First-principles data

Compound & Symmetry & System & Functional & Remark & Defect formation energy [eV] \\
\hline
tetragonal La2 Mg1 Ni3 Sb4 & No. 115 & neutral La vacancy, 30-atom cell, μ$_i$ = μ$_i$(pure element) & DFT-LDA & doubtful: it includes the strain energy of another functional's geometry & 3.56 \\
triclinic Si3 Sn1 & No. 1 & neutral Si vacancy (site 5 of 6), 32-atom simulation cell, Si-rich chemical potentials & r2SCAN meta-GGA & - & 2.52 \\
trigonal P2 Sr1 Zn2 & No. 164 & neutral Zn interstitial, 30-atom cell, μ$_i$ = μ$_i$(pure element) & r2SCAN meta-GGA & - & 2.60 \\
monoclinic Pb6 S2 Se1 Te3 & No. 12 & neutral S vacancy, 36-atom cell, μ$_i$ = μ$_i$(pure element) & r2SCAN meta-GGA & - & 2.51 \\